DFT results

We ran r2SCAN meta-GGA on Sr3Ga3Al [C2/m] and found that its London penetration depth without defects in r2SCAN, with any correction for spin-orbit coupling is 116 nm, its coherence length without defects in r2SCAN, with any correction for spin-orbit coupling is 605 nm, its product of λ and the phonons' mean square energy in r2SCAN, with any correction for spin-orbit coupling is 87 meV² and its logarithmic mean energy of the phonons that couple in r2SCAN, with any correction for spin-orbit coupling is 10.7 meV.
When titanium carbosilicide MAX phase is calculated with r2SCAN meta-GGA, the London penetration depth without defects in r2SCAN, with any correction for spin-orbit coupling is 54 nm, the coherence length without defects in r2SCAN, with any correction for spin-orbit coupling is 1969 nm, the product of λ and the phonons' mean square energy in r2SCAN, with any correction for spin-orbit coupling is 604 meV² and the logarithmic mean energy of the phonons that couple in r2SCAN, with any correction for spin-orbit coupling is 29.8 meV.
When Ca$_{2}$YO$_{3}$ [Immm, orthorhombic] is calculated with r2SCAN meta-GGA, the London penetration depth without defects in r2SCAN, with any correction for spin-orbit coupling is 49 nm, the coherence length without defects in r2SCAN, with any correction for spin-orbit coupling is 1668 nm, the product of λ and the phonons' mean square energy in r2SCAN, with any correction for spin-orbit coupling is 502 meV², the logarithmic mean energy of the phonons that couple in r2SCAN, with any correction for spin-orbit coupling is 33.2 meV and the depairing current density without defects is 2.49 MA/cm².
When Sc$_{2}$ZrN$_{3}$ [Immm, orthorhombic] is calculated with r2SCAN meta-GGA, the London penetration depth without defects in r2SCAN, with any correction for spin-orbit coupling is 41 nm, the coherence length without defects in r2SCAN, with any correction for spin-orbit coupling is 3729 nm, the product of λ and the phonons' mean square energy in r2SCAN, with any correction for spin-orbit coupling is 891 meV² and the logarithmic mean energy of the phonons that couple in r2SCAN, with any correction for spin-orbit coupling is 44.9 meV.
We ran r2SCAN meta-GGA on Y$_{2}$ZrN$_{3}$ [Immm, orthorhombic] and found that its London penetration depth without defects in r2SCAN, with any correction for spin-orbit coupling is 45 nm, its coherence length without defects in r2SCAN, with any correction for spin-orbit coupling is 887 nm, its product of λ and the phonons' mean square energy in r2SCAN, with any correction for spin-orbit coupling is 761 meV² and its logarithmic mean energy of the phonons that couple in r2SCAN, with any correction for spin-orbit coupling is 35.7 meV.
We ran r2SCAN meta-GGA on CoGa3 [P42/mnm] and found that its London penetration depth without defects in r2SCAN, with any correction for spin-orbit coupling is 94 nm, its coherence length without defects in r2SCAN, with any correction for spin-orbit coupling is 1362 nm, its product of λ and the phonons' mean square energy in r2SCAN, with any correction for spin-orbit coupling is 91 meV² and its logarithmic mean energy of the phonons that couple in r2SCAN, with any correction for spin-orbit coupling is 10.6 meV.
When Y2Ni2Ga [Immm] is calculated with r2SCAN meta-GGA, the London penetration depth without defects in r2SCAN, with any correction for spin-orbit coupling is 59 nm, the coherence length without defects in r2SCAN, with any correction for spin-orbit coupling is 2050 nm, the product of λ and the phonons' mean square energy in r2SCAN, with any correction for spin-orbit coupling is 97 meV² and the logarithmic mean energy of the phonons that couple in r2SCAN, with any correction for spin-orbit coupling is 14.1 meV.
We ran r2SCAN meta-GGA on SrGa$_{3}$Ge [I4mm, tetragonal] and found that its London penetration depth without defects in r2SCAN, with any correction for spin-orbit coupling is 46 nm, its coherence length without defects in r2SCAN, with any correction for spin-orbit coupling is 1349 nm, its product of λ and the phonons' mean square energy in r2SCAN, with any correction for spin-orbit coupling is 96 meV² and its logarithmic mean energy of the phonons that couple in r2SCAN, with any correction for spin-orbit coupling is 10.3 meV.
We ran r2SCAN meta-GGA on Ni3Si4 [R-3m] and found that its London penetration depth without defects in r2SCAN, with any correction for spin-orbit coupling is 36 nm, its coherence length without defects in r2SCAN, with any correction for spin-orbit coupling is 1091 nm, its product of λ and the phonons' mean square energy in r2SCAN, with any correction for spin-orbit coupling is 283 meV² and its logarithmic mean energy of the phonons that couple in r2SCAN, with any correction for spin-orbit coupling is 19.1 meV.
We ran r2SCAN meta-GGA on Sr$_{2}$PdAl$_{2}$ [C2/c, monoclinic] and found that its London penetration depth without defects in r2SCAN, with any correction for spin-orbit coupling is 89 nm, its coherence length without defects in r2SCAN, with any correction for spin-orbit coupling is 1256 nm, its product of λ and the phonons' mean square energy in r2SCAN, with any correction for spin-orbit coupling is 115 meV² and its logarithmic mean energy of the phonons that couple in r2SCAN, with any correction for spin-orbit coupling is 12.1 meV.